First-principles data

r2SCAN+U predicts that Cu2Al6O5(BO3)4 (Cm) has an elastic shear modulus of 81 GPa and an E of 203 GPa.
r²SCAN predicts that BaLaPb6 (P4/mmm) has a current spin polarization P (majority minus minority) of 0.00 %, a smallest principal value of the plasma frequency tensor of 5.46 eV, a maximum plasma frequency over all directions of 5.84 eV, a resistivity–MFP product of 13.8 10⁻¹⁶ Ω m², a ρ0λ along the optimal transport axis of 12.7 10⁻¹⁶ Ω m² and a (ρλ)_max (worst axis) of 14.5 10⁻¹⁶ Ω m².
r²SCAN gives CaAu4Si2 (Cmmm) a r.m.s. velocity on the Fermi surface of 8.35 10⁵ m/s, an a-axis plasma frequency of 6.35 eV, an intraband plasma frequency for b-axis polarisation of 5.67 eV and a plasma frequency for light polarized along c of 6.12 eV.
r²SCAN gives Ac3GeSe2 (Immm, no. 71) a magnetic moment of 0.00 μ_B/atom.